Simulation summary

Al₂Ir₃Ti₃ [R3m]
functional: r2SCAN meta-GGA
E_form: -0.96 eV/atom

MnCuO₂ [C2/m], element: Mn
functional: PBEsol+U+V (U and V by linear response)
fundamental gap from Hubbard-corrected PBEsol (PBEsol+U+V): 0.86 eV

Sb₄Te₃ [R3̄m]
functional: r2SCAN+D4
compression modulus: 31 GPa

YSb₃Se₆ [P2₁/m]
functional: r2SCAN+rVV10
density ρ: 5.40 g/cm^3
cohesive energy (E_coh): 3.63 eV/atom

CaNaCl₃ [R3̄], (0001) surface
functional: r2SCAN meta-GGA
valence band maximum below the vacuum level: 7.69 eV

CuCsO [Cmcm]
functional: derived from DFT (r2SCAN)
r²SCAN bandgap before the G₀W₀ correction: 1.32 eV

orthorhombic iodine [Cmce], (100) surface
functional: r2SCAN+rVV10
surface energy σ: 0.13 J m⁻²

CrIn4 [Im-3m]
functional: r2SCAN meta-GGA
maximum local moment m_max: 3.04 μ_B
spontaneous magnetization: 0.00 T
abs((N_↑ − N_↓)/(N_↑ + N_↓)) at EF: 0.00 %
E(lowest non-FM order) − E(FM): -329 meV per magnetic atom

half-Heusler GaLiSi, (210) surface
functional: r2SCAN meta-GGA
surface energy σ: 1.09 J m⁻²

pyrophyllite dehydroxylate (Al₂Si₄O₁₁)
functional: r2SCAN+rVV10
density ρ: 2.62 g/cm^3
energy relative to the most stable decomposition products: 56 meV per atom
cohesive energy (E_coh): 6.52 eV/atom

antiperovskite Mg₃AsN
functional: r2SCAN meta-GGA
average volume per atom: 14.9 Å³ per atom

SrLiCl₃ [Pnma]
functional: r2SCAN meta-GGA
magnetic moment: 0.00 μB per atom

dihafnium silicide [I4/mcm]
functional: r2SCAN meta-GGA
magnetic moment: 0.00 μB per atom

Al₂Ga₂Mn₃ [Cmmm]
functional: r2SCAN meta-GGA
E_form: -0.24 eV/atom

Ti₅Sb [Cmmm], (100) surface
functional: r2SCAN meta-GGA
surface energy σ: 1.65 J m⁻²

CrScMgS₄ [Imma]
functional: r2SCAN meta-GGA
magnetic moment: 0.00 μB per atom